Computed values

compound & system & functional & remark & mean differential reaction energy over the range from zero to this coverage [eV] & mean energy of reaction for raising the coverage from 4.8 per nm² to this value [eV] \\
\hline
Co(0001) slab, initially bare, with H surface coverage of 6.3 atoms per square nanometre & reaction 1/2 H2(g) → H(surface), surface unit cell of 0.63 nm² & RPBE//r²SCAN+rVV10 & r2SCAN+rVV10 missed its lab check & -0.39 & -0.44 \\